crystal, case, method, remark, result
"wz-CoO(0001) with 5.7 bridging OH nm⁻², as a model of the native oxide on cobalt", "bis(ethylcyclopentadienyl)ruthenium adsorbed on a full inhibitor layer of butanethiol (bound by BuSH + OH* → C4H9S* + H2O; 5.7 per nm²), less one molecule per cell,, supercell area 1.40 nm², p_gas = 10 Pa", transition-state theory on r²SCAN+rVV10, not checked against measurements; with estimated vibrations, "log10 θeq of the intact molecule at 250 °C, neglecting reactions -9.4"
"SiOCH model surface of methylated a-SiO2 (2.8 Si-CH3/nm², 1.4 OH/nm²)", "tricarbonyl(trimethylenemethane)ruthenium adsorbed on a full inhibitor layer of 1,3-dimethylimidazol-2-ylidene (bound by IMe + H* → C5H9N2*; 0.7 per nm²), supercell area 1.45 nm², p_gas = 10 Pa", transition-state theory on HSE06-D3(BJ)//r²SCAN+rVV10, not checked against measurements; one patch of a glass that a learned potential made; the slab may have a lower form; with estimated vibrations, "log10 θeq of the intact molecule at 250 °C, neglecting reactions -8.9"
"amorphous Si3N4, surface groups: 4.3 NH2/nm² + 4.3 NH/nm²", "dicarbonyl(methylcyclopentadienyl)(nitrosyl)molybdenum adsorbed on a full inhibitor layer of acetic acid (bound by AcOH + NH2* → C2H3O2* + NH3; 4.3 per nm²), supercell area 1.16 nm², p_gas = 10 Pa", transition-state theory on optB88-vdW//r²SCAN+rVV10, not checked against measurements; one patch of a glass that a learned potential made; the slab has a lower form; with estimated vibrations, "log10 θeq of the intact molecule at 250 °C, neglecting reactions -4.5"
clean (100) surface of TiN, "MoF6 adsorbed on a full inhibitor layer of ethanol (bound by EtOH → C2H5O* + ½ H2; 6.7 per nm²), less one molecule per cell,, supercell area 1.78 nm², p_gas = 10 Pa", transition-state theory on rev-vdW-DF2//r²SCAN+rVV10, not checked against measurements; with estimated vibrations, "log10 θeq of the intact molecule at 400 °C, neglecting reactions 0.0"